crystal; symmetry; theory; remark; RuAl–PtAl mixing energy (Pm-3m endmembers as reference) [meV per atom]
RuPt5Al6; C2/m; r2SCAN; doubtful: the cell and its end members may not have kept one structure; -48.19
RuPtAl2; P4/mmm; optB88-vdW; doubtful: it includes the strain energy of another functional's geometry; -135.7